beta-silicon nitride, complex of C incorporated on the N sublattice and a N vacancy (C_N–V_N), charge -1, spin 1/2, on the N site with 3 Si at a mean 1.73 Å and the N site with 3 Si at a mean 1.74 Å, about Cs symmetry, nucleus: Si with 2 N at 1.77 Å and 1 C at 1.78 Å, 3.0 Å from the atom with the most spin | PBEsol on HSE06 geometries (remark: the isotropic part lacks core polarization) | isotropic ²⁹Si hyperfine coupling a -251 MHz | axial ²⁹Si hyperfine coupling b (A∥ = a + 2b) -12.8 MHz
silicon (Si), Re substitutional (Re_Si), charge +1, spin 1, about Td symmetry, nucleus: Si with 4 Si at 2.35 to 2.36 Å, 4.54 Å from the atom with the most spin, mean of 12 alike | DD-PBE0 on HSE06 geometries (remark: the isotropic part lacks core polarization) | isotropic ²⁹Si hyperfine coupling a 0.91 MHz | axial ²⁹Si hyperfine coupling b (A∥ = a + 2b) -0.25 MHz